compound	symmetry	theory	field gradient Vzz (Pt) [×10²¹ V/m²]	field gradient's asymmetry (Pt)
In₃Pt₂Zr₃	No. 189	r2SCAN meta-GGA	12.8	0.00
PtPd₃Zr₄	No. 6	r2SCAN meta-GGA	23.0	0.05